Calculated properties

* Sc6GeS3 in C2/m, #12, spin-orbit: if heavy: phonons alone in r2SCAN, at 300 K ρph(300 K) 43.42 μΩ-cm, r2SCAN electron mean free path at 300 K, including any spin-orbit correction 4.9 nm
* inverse Heusler Mn2RuSi: phonons alone in PBEsol, with the spins held in order, at 300 K ρph(300 K) 26.19 μΩ-cm
* CaNiSi2 in Cmcm, spin-orbit: if heavy: phonons alone in r2SCAN, at 300 K ρph(300 K) 18.93 μΩ-cm, r2SCAN electron mean free path at 300 K, including any spin-orbit correction 7.4 nm
* ZrNb2C2 in R-3m, #166, spin-orbit: if heavy: phonons alone in r2SCAN, at 300 K ρph(300 K) 18.14 μΩ-cm, r2SCAN electron mean free path at 300 K, including any spin-orbit correction 12.9 nm
* Zr3InN in Cmcm, #63, spin-orbit: if heavy: phonons alone in r2SCAN, at 300 K ρph(300 K) 33.31 μΩ-cm, r2SCAN electron mean free path at 300 K, including any spin-orbit correction 5.5 nm
* LaTiN2 in R-3m, #166, spin-orbit: if heavy: phonons alone in r2SCAN, at 300 K ρph(300 K) 31.69 μΩ-cm, electronic mean free path ℓ at T = 300 K 4.2 nm
* rock salt ScSe, spin-orbit: if heavy: phonons alone in r2SCAN, at 300 K ρph(300 K) 55.80 μΩ-cm, r2SCAN electron mean free path at 300 K, including any spin-orbit correction 1.8 nm
* Sc3Ni2Zn3 in Cmcm, #63, spin-orbit: if heavy: phonons alone in r2SCAN, at 300 K ρph(300 K) 85.10 μΩ-cm, r2SCAN electron mean free path at 300 K, including any spin-orbit correction 2.1 nm
* NaSc2S3 in P-3m1, #164, spin-orbit: if heavy: phonons alone in r2SCAN, at 300 K ρph(300 K) 57.66 μΩ-cm, r2SCAN electron mean free path at 300 K, including any spin-orbit correction 4.6 nm
* TaNb12In3 in Fm-3, spin-orbit: if heavy: the Boltzmann equation for a metal (on r2SCAN's electron-phonon coupling, with PBEsol's spin-orbit correction) ρph(300 K) 155.01 μΩ-cm, phonon-limited resistivity at 300 K along the most conductive direction (r2SCAN, with any spin-orbit correction) 155.01 μΩ-cm, maximum-to-minimum directional resistivity ratio from r2SCAN with any spin-orbit coupling correction 1.00, r2SCAN electron mean free path at 300 K, including any spin-orbit correction 1.1 nm, Drude relaxation time at 300 K (r2SCAN, with any spin-orbit correction) 3.6 fs, electrical resistivity of a square nanowire 8 nm wide at 300 K (r2SCAN, with any SOC correction) 169.1 μΩ-cm
* Li5MgIn2 in R-3m, #166, spin-orbit: if heavy: phonons alone in r2SCAN, at 300 K ρph(300 K) 11.26 μΩ-cm, r2SCAN electron mean free path at 300 K, including any spin-orbit correction 10.6 nm
* YZr2N3 in P-3m1, #164, spin-orbit: if heavy: phonons alone in r2SCAN, at 300 K ρph(300 K) 19.12 μΩ-cm, r2SCAN electron mean free path at 300 K, including any spin-orbit correction 6.5 nm
* Mn5Co6As in Cmmm: phonons alone in PBEsol, with the spins held in order, at 300 K ρph(300 K) 29.05 μΩ-cm